Calculated properties

According to r2SCAN+SOC, the Ag3Pd(100) surface (space group No. 59) (11.6 Å thick layer) has an E_surf of 1.05 J m-2.
According to DFT-r2SCAN, cadmium on the indium site (Cd_In) (next to 4 As) in In5NAs4 (space group No. 82) (1 out of 20) has a theoretical HOMO-LUMO energy gap ΔEHL of 0.000 eV.
At the vdW-DF-C09 level, zinc on the gold site (Zn_Au) in AuYLaSi3 (space group No. 69) (1 out of 4) (remark: doubtful: it includes the strain energy of another functional's geometry) shows a substitutional energy of 0.88 eV.
At the DFT-HSE06 level, Zr2O (space group No. 58) shows a V/N of 15.7 Å³ per atom.
At the HISS level, selenium on the chlorine site (Se_Cl) in WGdO4Cl (space group No. 12) (1 out of 4) (remark: doubtful) shows a theoretical largest spacing between adjacent energy levels near the Fermi level of 2.307 eV.
According to DFT-HSE06, AgLaS2O8 (space group No. 164) has a strong optical absorption onset E_onset at 10 μm⁻¹ of 7.524 eV, an optical reflectance for 589 nm light of 5.428 %, a real part of the complex refractive index at 589 nm of 1.607, a k at 589 nm of 0.000, a real part of the complex refractive index at 193 nm of 1.824 and a k at 193 nm of 0.008.
At the WC level, Ag substituting for Nb in NbS (space group P-3m1) (1 in 18) shows a near-Fermi-level density of states (DOS, window half-width ≈ 0.4 eV) of 0.574 states/eV per atom.
According to DFT-PBEsol, Na4OBr2 (space group No. 139) has a formation energy per atom of -1.51 eV per atom.
At the DFT-r2SCAN level, the GaIrSc(001) surface (space group No. 62) (11.2 Å thick layer) shows a near-Fermi-level density of states (DOS, window half-width ≈ 0.2 eV) of 0.550 states/eV per atom.
At the DFT-r2SCAN level, S substituting for C in Ti2C (space group Fd-3m) (25% S) shows a near-Fermi-level density of states (DOS, window half-width ≈ 0.4 eV) of 0.779 states/eV per atom.
According to r2SCAN+SOC, the ordered Ta0.5Nb0.5Mo(010) surface (space group No. 35) (11.4 Å thick layer) has a near-Fermi-level density of states (DOS, window half-width ≈ 0.2 eV) of 0.781 states/eV per atom.
At the PBEsol+D3(BJ) level, neutral helium at an interstitial site (He_i) in Bi2O3 (space group No. 60) (40-atom supercell, Bi-rich conditions) (remark: doubtful: it includes the strain energy of another functional's geometry) shows a formation energy E_f of 0.62 eV.